compound; space group; system; method; Voronoi atomic spin population ρ [electrons]; atomic s spin population ρ_s (PAW sphere) [electrons]; d-projected spin magnetization within the atom's PAW sphere [electrons]
monoclinic HfO2; P21/c; La on Hf's site next to W on Hf's site, charge -2, spin 3/2, about C1 symmetry, nucleus: Hf with 7 O at 2.03 to 2.27 Å, 3.35 Å from the atom with the most spin; HSE06; 0.010; 0.001; 0.010